{"compound": "AgCuGa2Se4", "space_group": "I-4", "method": "DFT-PBEsol", "bulk modulus B [GPa]": 66}
{"compound": "Sc2Ru3Al (010) surface", "space_group": "Cmmm", "system": "13.1 Å film", "method": "DFT (LDA)", "E_vac − EF [eV]": 3.96}